Simulation summary

Within GGA-PBEsol, a K2NiF4-type Ba2ZrS4(100) slab (d_slab = 4.9 Å) is found to have an ionisation energy of 4.80 eV. Within LAK, the (110) surface of AlN (F-43m) (15.5 Å film) is found to have an ionisation energy of 5.85 eV. Measurements on AlN (P63mc) find an ionisation energy of 9.5 eV (air-exposed epitaxial film, unchanged after sputter and anneal, synchrotron ARUPS). an ordered Mg0.8Zn0.2O(100) slab (C2/m) (d_slab = 17.2 Å) was studied in GGA-PBEsol, where its ionisation energy equals 4.32 eV. Within r²SCAN, an AlBP2(100) slab (C2/m) (d_slab = 5.9 Å) is found to have an ionisation energy of 5.03 eV. a GaAl2AsSb2(100) slab (Imm2) (d_slab = 4.2 Å) was studied in GGA-PBEsol, where its ionisation energy equals 5.23 eV. a β-silicon nitride(0001) slab (d_slab = 5.9 Å) was studied in HSE06@PBE, where its ionisation energy equals 7.04 eV. An isolated sheet of PbGeS2 was studied in HSE, where its ionisation energy equals 4.61 eV. a GaAlS3(001) slab (C2/m) (d_slab = 6.8 Å) was studied in AM05, where its ionisation energy equals 6.38 eV. Within r²SCAN, the (110) surface of rock-salt SrO (Fm-3m) (3.6 Å film) is found to have an ionisation energy of 3.22 eV. Within r²SCAN, an In2CS(11-20) slab (R3m) (d_slab = 9.6 Å) is found to have an ionisation energy of 4.81 eV. The (110) surface of CsKSnCl6 (F-43m) (7.4 Å film) was studied in GGA-PBE, where its ionisation energy equals 7.18 eV. Within HSE, an YAgTe2(100) slab (P-42_1m) (d_slab = 6.9 Å) is found to have an ionisation energy of 5.83 eV. Within GGA-PBEsol, an ordered Ga0.5Al0.5N(11-20) slab (R3m) (d_slab = 4.7 Å) is found to have an ionisation energy of 5.41 eV. Within GGA-PBE, a GaAlNP(11-20) slab (P3m1) (d_slab = 3.5 Å) is found to have an ionisation energy of 5.72 eV. Within GGA-PBE, the (11-20) surface of CdPbSSe (R3m) (8.2 Å film) is found to have an ionisation energy of 4.84 eV. an ordered Mg0.5Cd0.5Se(11-20) slab (P3m1) (d_slab = 4.3 Å) was studied in GGA-PBEsol, where its ionisation energy equals 6.28 eV. a ScZnAlO4(11-20) slab (R3m) (d_slab = 8.0 Å) was studied in GGA-PBE, where its ionisation energy equals 5.66 eV. Within GGA-PBE, an A-type yttrium oxide(0001) slab (P-3m1) (d_slab = 11.8 Å) is found to have an ionisation energy of 6.33 eV. The (001) surface of karrooite (magnesium dititanate) (d_slab = 10.0 Å) was studied in PW91, where its ionisation energy equals 6.12 eV. a CuPt-ordered In0.5Al0.5P(11-20) slab (R3m) (d_slab = 6.0 Å) was studied in PBE+D3(BJ), where its ionisation energy equals 5.35 eV. Within r2SCAN+D3(BJ), a Ga3PAs2(11-20) slab (P3m1) (d_slab = 5.9 Å) is found to have an ionisation energy of 5.38 eV. An isolated sheet of antimony telluride (R-3m) (2-layer) was studied in LDA, where its ionisation energy equals 4.91 eV. A sheet of NaOH was studied in LDA, where its ionisation energy equals 5.15 eV. The (100) surface of MgPbO2 (P4/nmm) (6.4 Å film) was studied in PBEsol+D3(BJ), where its ionisation energy equals 5.41 eV. An isolated sheet of SnBiSbTe4 (R3m) (2-layer) was studied in LDA (remark: doubtful), where its ionisation energy equals 5.09 eV. A sheet of 4H-SnSe2 (P63mc) (1 layer) was studied in PBE+D3(BJ), where its ionisation energy equals 5.96 eV. Within HSE06+D3(BJ), a Sc2S2Se(100) slab (I-4m2) (d_slab = 5.7 Å) (remark: doubtful: the run may have ended in a false, metastable or unconverged electronic or spin state) is found to have an ionisation energy of 5.39 eV. Within GGA-PBEsol, the (001) surface of ScInN2 (I41/amd) (6.8 Å film) is found to have an ionisation energy of 3.89 eV. Within rev-vdW-DF2, an isolated sheet of GeBi2Te4 (R3m) (1L nanosheet) (remark: doubtful) is found to have an ionisation energy of 4.81 eV. The (010) surface of Ba3Cd2Sb4 (C2/m) (4.9 Å film) was studied in HSE03, where its ionisation energy equals 3.48 eV. Within GGA-PBEsol, an ordered Sr0.5Ca0.5F2(101) slab (P4/mmm) (d_slab = 9.7 Å) is found to have an ionisation energy of 7.81 eV. Within rev-vdW-DF2, a Cd3S2Se(11-20) slab (P3m1) (d_slab = 8.5 Å) is found to have an ionisation energy of 6.06 eV.